Computed values

compound & system & theory & remark & G(TS3, H transfer) − G(isolated reactants) at 25 °C [kJ/mol] \\
\hline
reaction of aqueous OH⁻ and N(CH3)4⁺ with Si(OSiH3)2(SiH3)-H that breaks its Si-H bond (a cluster representing the native oxide on silicon) & 3 extra explicit H2O, [preassociated etchant] = 1 M, associative mechanism & r2SCAN-D4/SMD//B3LYP-D4 & this method missed its lab check; in ωB97M-V/SMD it lies below a neighboring minimum, so is no barrier from that side & -10.0 \\